Computed values

r²SCAN on HSE06 geometries gives the O–Cd complex (O_{P}–Cd_{Ga}) in cubic gallium monophosphide (charge -1, spin 1/2, about C3v symmetry, nucleus: Ga with 4 P at 2.36 to 2.38 Å, 4.0 Å from the atom with the most spin, mean of 6 alike) (remark: this charge is never the stable one; probably depends on the cell's size) a ∫(ρ↑ − ρ↓) dV over the atom's Voronoi cell of 0.016 electrons. r²SCAN molecular dynamics predicts that the recoil ejection of WCl2 from the surface of Cl/W(110) at a coverage of 7.1 atoms/nm² (outward-normal kick to the whole WCl2 group incl. shared ligands, 10 W-W and 4 Cl-W bonds to the surface, W 1.93 Å below the highest atom, 0.85 nm² cell, 0 K, single trajectory at 11.87 eV recoil) has a potential energy change at 207.97 fs of 9.89 eV and a potential energy change at 283.88 fs of 10.17 eV.